First-principles data

R-3m GeSb2Te4(0001) on a P21/c TaON(100) substrate by r2SCAN+rVV10 -> work of separation 0.304 J m⁻², minimum atom–atom distance between film and substrate 3.03 angstrom, interface dipole potential step ΔV -0.482 eV
Fm-3m Pd(111) on a P3121 GaPO4(0001) substrate by r2SCAN+rVV10 -> minimum atom–atom distance between film and substrate 2.08 angstrom
MgPb/amorphous Al2O3 interface by r2SCAN meta-GGA (remark: a learned potential made the glass) -> work function of the metal surface exposed by separating the interface 3.53 eV, rigid work of separation 1.23 J m⁻²
Fm-3m Pt(110) on a Cmcm ZrTe5(010) substrate by r2SCAN+rVV10 -> work of separation 1.72 J m⁻², minimum atom–atom distance between film and substrate 2.55 angstrom, interfacial contact potential 0.921 eV
Fd-3m Bi2Sn2O7(110) on F-43m BP(110) by r2SCAN+rVV10 -> work of separation 1.07 J m⁻², minimum atom–atom distance between film and substrate 1.43 angstrom, interface dipole potential step ΔV -0.828 eV
P63mc CdSe(11-20)/Ia-3 Lu2O3(100) junction by r2SCAN+rVV10 with HSE06 band edges -> valence band step from Lu2O3 to CdSe 1.24 eV, conduction band step from Lu2O3 to CdSe -3.02 eV
Pm-3m SrTiO3(100) on Pm-3m KMgF3(100) by r2SCAN+rVV10 with HSE06 band edges -> valence band step from KMgF3 to SrTiO3 3.98 eV, conduction band step from KMgF3 to SrTiO3 -2.48 eV
R-3m CuGaO2(01-12) contacted by Cmcm CrB(010) by r2SCAN+rVV10 with HSE06 band edges (remark: this method failed a lab check: a barrier's change between two metals on one substrate) -> n-SBH 0.660 eV, p-SBH 1.78 eV
MgCd2ZnTe4 (space group I-4) by r2SCAN meta-GGA -> enthalpy of formation -0.68 eV atom⁻¹
Cmcm ScGe(010) on a Pm-3m NbIr3(100) substrate by r2SCAN+rVV10 -> work of separation 4.75 J m⁻², minimum atom–atom distance between film and substrate 2.57 angstrom, interfacial contact potential -2.04 eV
monolayer SnS on Ti3C2Cl2 by r2SCAN+rVV10 -> unrelaxed W_sep 0.257 J m⁻², interfacial spacing 3.38 angstrom, WF of the contact 4.54 eV, vacuum level shift on adding the 2D layer 0.0348 eV
Si0.4375Ge0.5625/Ge on Si0.25Ge0.75(001) by HSE06 with spin–orbit coupling -> conduction band step from Si0.4375Ge0.5625 to Ge 0.228 eV, valence band step from Ge to Si0.4375Ge0.5625 -0.378 eV, calculated energy gap of Si0.4375Ge0.5625 0.855 eV, calculated energy gap of Ge 0.704 eV